DFT results

Ag2BeSnS4 [I-4], ion: Ag, by: vacancy, directions: 1; r2SCAN+rVV10 (on a learned potential's structures, which DFT didn't relax again where its forces were small, with any size correction from that potential's own relaxations); migration barrier for Ag by vacancies along the easiest path: 0.45 eV